DFT results

According to r²SCAN+rVV10, Pb5Sb8S17 (C2/c) has a net magnetization of 0.00 Bohr magnetons per atom.
According to DFT-HSE06, Zn2HfO4 (C2/m) has a theoretical Eg (direct) of 4.56 eV and a theoretical band gap in the presence of spin-orbit coupling of 4.55 eV.
According to DFT-r2SCAN, ScAu4In (C2/m) has a mass density of 14.02 g/cm^3, an energy above the convex hull of competing phases of 19 meV/atom, an atomization energy per atom of 3.89 eV per atom and a D(EF) of 0.32 per eV per atom.
At the DFT-r2SCAN level, Ti8O13 (R-3) shows a volume of 11.5 A^3/atom.